Within r2SCAN, tetragonal InGa5 [P4/mmm, No. 123] is found to have a resistivity–mean free path product along the worst axis of 7.90 ×10⁻¹⁶ Ω m².

Within r2SCAN, B19′ ZrCu is found to have a resistivity–mean free path product along the worst axis of 19.9 ×10⁻¹⁶ Ω m².

MnRhIrPt [Pmmm] was studied in r2SCAN, where its resistivity–mean free path product along the worst axis equals 10.7 ×10⁻¹⁶ Ω m².

Within r2SCAN, orthorhombic La3Zn2In [Cmmm, No. 65] is found to have a resistivity–mean free path product along the worst axis of 23.9 ×10⁻¹⁶ Ω m².

tetragonal Sc4MgRu5 [P4/mmm, No. 123] was studied in r2SCAN, where its resistivity–mean free path product along the worst axis equals 15.2 ×10⁻¹⁶ Ω m².

FeNi14Ru [Amm2] was studied in r2SCAN, where its resistivity–mean free path product along the worst axis equals 14.2 ×10⁻¹⁶ Ω m² and its spin polarization of the current equals 42 %.

Ba3Ag2Zn9 [Immm] was studied in r2SCAN, where its resistivity–mean free path product along the worst axis equals 25.6 ×10⁻¹⁶ Ω m².

Within r2SCAN, orthorhombic Ti3Ir4Al [Pmma, No. 51] is found to have a resistivity–mean free path product along the worst axis of 29.9 ×10⁻¹⁶ Ω m².

tetragonal BaIn2Al2 [P4/nmm, No. 129] was studied in r2SCAN, where its resistivity–mean free path product along the worst axis equals 104 ×10⁻¹⁶ Ω m².

Pd2AuGa [P4/mmm] was studied in r2SCAN, where its resistivity–mean free path product along the worst axis equals 47.1 ×10⁻¹⁶ Ω m².

Within r2SCAN+rVV10, monoclinic NbRuTe2 [P21/c, No. 14] is found to have a resistivity–mean free path product along the worst axis of 54.2 ×10⁻¹⁶ Ω m².

Within r2SCAN, tetragonal ScPd6As [P4/mmm, No. 123] is found to have a resistivity–mean free path product along the worst axis of 26.8 ×10⁻¹⁶ Ω m².

tetragonal VWCr [I4mm, No. 107] was studied in r2SCAN, where its resistivity–mean free path product along the worst axis equals 11.1 ×10⁻¹⁶ Ω m².

Within r2SCAN, monoclinic MgGa6Al5 [C2/m, No. 12] is found to have a resistivity–mean free path product along the worst axis of 7.76 ×10⁻¹⁶ Ω m².

Within r2SCAN, Y5Ga2Sn2 [Cmce] is found to have a resistivity–mean free path product along the worst axis of 45.3 ×10⁻¹⁶ Ω m².

orthorhombic Sr6ZnIn5 [Cmmm, No. 65] was studied in r2SCAN, where its resistivity–mean free path product along the worst axis equals 25.1 ×10⁻¹⁶ Ω m².

Sc6PdIn2 [P-62m] was studied in r2SCAN, where its resistivity–mean free path product along the worst axis equals 62.7 ×10⁻¹⁶ Ω m² and its spin polarization of the current equals 7 %.

trigonal SrIn2Ge2 [P-3m1, No. 164] was studied in r2SCAN, where its resistivity–mean free path product along the worst axis equals 187 ×10⁻¹⁶ Ω m².

Within r2SCAN, Ba2Ga4AlGe3 [P-4m2] is found to have a resistivity–mean free path product along the worst axis of 114 ×10⁻¹⁶ Ω m².

orthorhombic YNiRh [Imma, No. 74] was studied in r2SCAN, where its resistivity–mean free path product along the worst axis equals 13.5 ×10⁻¹⁶ Ω m².

Within r2SCAN, hexagonal Y2Ni6Ge3 [P-62m, No. 189] is found to have a resistivity–mean free path product along the worst axis of 19.6 ×10⁻¹⁶ Ω m².

Within r2SCAN, orthorhombic CrGeAsO [Pmc21, No. 26] is found to have a resistivity–mean free path product along the worst axis of 188 ×10⁻¹⁶ Ω m².

Within r2SCAN, Mg2NiSn2 [C2/m] is found to have a resistivity–mean free path product along the worst axis of 26.6 ×10⁻¹⁶ Ω m².

Within r2SCAN+rVV10, monoclinic Y6BiAs2Se3 [C2/m, No. 12] is found to have a resistivity–mean free path product along the worst axis of 34.8 ×10⁻¹⁶ Ω m².